DFT results

Within PBEsol, Ba2PtCuSb2 in P-6m2 (remark: without LO-TO splitting) is found to have a maximum zone-center phonon frequency (no LO-TO splitting) of 189 1/cm.
Within HSE06, Cu1 Ni1 W2 in P4/mmm (remark: without LO-TO splitting) is found to have a maximum zone-center phonon frequency (no LO-TO splitting) of 247 1/cm.